Calculated properties

compound  space group  method  result
ThLi<sub>2</sub>Rb<sub>2</sub>Te<sub>4</sub>  C2/m  r²SCAN+rVV10  elastic constant C<sub>11</sub> 49.7 GPa; elastic constant C<sub>12</sub> 12.4 GPa; elastic constant C<sub>13</sub> 15.5 GPa; elastic constant C<sub>22</sub> 51.6 GPa; elastic constant C<sub>23</sub> 15.6 GPa; elastic constant C<sub>33</sub> 38.4 GPa
Ni3PtSi4  Pmm2  r2SCAN  electronic density of states N(E<sub>F</sub>) with SO coupling 0.25 per eV per atom; cohesion energy calculated with SO coupling 5.10 eV/atom